Crystal; Space group; System; Functional; Remark; Result
non-crystalline InGaZnO4 formed by cooling at 270 kelvin per picosecond; -; "O atom (bonded to 2 Ga and 1 Zn; 2.39 Å from the defect) at an O vacancy (charge +2; the missing O was bonded to 2 In and 2 Zn; nearest metals In at 2.4 Å, Zn at 2.4 Å, In at 2.4 Å, Zn at 2.5 Å and Zn at 3.2 Å)"; HSE06 on r2SCAN geometries; "such values missed their lab check; a learned potential made the glass"; quadrupole coupling C_Q of ¹⁷O 4.72 MHz
Nb3Si2; P4/mbm; r2SCAN structure; HSE06; -; "ballistic conductance per area (across the (001) plane) 0.412 ×10¹⁵ S/m²; ballistic conductance per area (across the (100) plane) 0.617 ×10¹⁵ S/m²; ballistic conductance per area (across the (110) plane) 0.586 ×10¹⁵ S/m²; ballistic conductance per area (across the (101) plane) 0.476 ×10¹⁵ S/m²; ballistic conductance per area (across the (111) plane) 0.502 ×10¹⁵ S/m²"
amorphous In-Zn oxide (In:Zn = 1:1); -; "Zn atom (neighbours O at 2.01, 2.01, 2.03 and 2.05 Å; H at 1.78 Å; nearest metal Zn at 2.72 Å; 1.78 Å from the defect) at interstitial H (charge -1; as H on metal; nearest metals Zn at 1.8 Å, In at 1.9 Å, Zn at 2.0 Å, Zn at 3.0 Å and In at 3.1 Å)"; LAK ΔSCF on r2SCAN geometries; "not checked against measurements; a learned potential made the glass; it may ionize in a larger cell; usually not the lowest form at this charge; without the cell's charged background, about 0.2 eV higher per unit of positive charge"; core-level Zn 2p binding-energy shift (relative to its element's mean in the defect-free film) -0.49 eV
AlNi; Pm-3m; free-standing (111) nanofilm (thickness 1.73 nm), 21 atomic layers, both faces Al-terminated, 300 K, current along [10-1], by projection on atomic spheres; r²SCAN; -; "share of the ballistic conductance (layer 7 from the top, Al) 0.8 %; share of the ballistic conductance (layer 8 from the top, Ni) 9.1 %; share of the ballistic conductance (layer 9 from the top, Al) 0.9 %; share of the ballistic conductance (layer 10 from the top, Ni) 9.5 %; share of the ballistic conductance (layer 11 from the top, Al) 0.9 %"
polar orthorhombic (Pca21) HfO2 with Mg on 3.12% of the cation sites and compensating vacancies on 1.56% of the O sites; -; (111) film at -2% biaxial strain, one quasi-random Hf31MgO63 cell, uniform polarization reversal through the tetragonal structure; PBEsol; not checked against measurements; "switching barrier 54.6 meV per formula unit; energy of the reversed state relative to the start, with the dopants left in place 11.5 meV per formula unit; spontaneous polarization (half the charge switched along c) 53.5 μC/cm²"
substitutional Fe on the S site in freestanding 2H-WS2 monolayer; -; -; HSE06; "a hybrid suits the metal reservoir poorly; a lower bound, as the guest's own compounds aren't counted; not checked against measurements"; "formation energy when neutral (W-rich, with Fe from bcc Fe) 2.42 eV; formation energy when neutral (S-rich, with Fe from bcc Fe) 3.79 eV"
Ni(CH2CHCH2)* → Ni(CH2CCH2)* + H* on the Si-terminated NiSi2(111) surface; -; -; r2SCAN+rVV10//rev-vdW-DF2; this method puts whole depositions too far uphill; reaction energy (each species adsorbed separately) 0.78 eV
CHCCH on Rh(211); -; -; RPBE//rev-vdW-DF2; the same calculation in rev-vdW-DF2 missed its lab check; formation energy (against CH4(g) and H2(g)) 3.87 eV
bcc Mo(110) / one sheet of 2H-MoS2 / bcc Mo(110) junction; -; listed from the bottom up, matched at 6:5:6 surface cells, strained by up to 1.5%, each crystal's close-packed rows turned from the last one's by 19° then 19°, taking the sheet's zigzag rows; r2SCAN + Landauer transport; "this method missed its lab check on sharp joins of pure metals; an idealized interface"; "specific resistance 2.26 fΩ m²; mean electron reflection probability 72.3 %; Landauer conductance per area 0.3198 ×10¹⁵ S/m²"
monoclinic HfO2; P21/c; Zr on Hf's site, net spin 0 μB at charge 0 and 1 μB at charge -1; DD-r2SCAN; "the host also self-traps holes; such values missed their lab check"; vertical emission energy if radiative (hole capture at charge -1) 5.13 eV
hydroxylated α-cristobalite SiO2(101) (single silanols, 4.9 OH/nm²); -; "C atom (in a molecule with no bond to the surface; bonded to 3 F and C) of intact adsorbed CF3COOH, coverage 0.61 per nm²"; r2SCAN+rVV10; -; "shortest bond length C-F 1.33 Å; longest bond length C-F 1.34 Å; bond length C-C 1.55 Å; height above the adsorbate-free surface's top heavy atom 2.0 Å"
AlCl2F adsorbed on the Al-terminated Al3Ti(110) surface; -; -; detailed balance with unit sticking on optB88-vdW//rev-vdW-DF2; the same calculation in rev-vdW-DF2 missed its lab check on binding energies; "log10 of the desorption rate constant in s⁻¹ (200 °C) -5.0; log10 of the desorption rate constant in s⁻¹ (300 °C) -1.2; log10 of the desorption rate constant in s⁻¹ (400 °C) 1.5"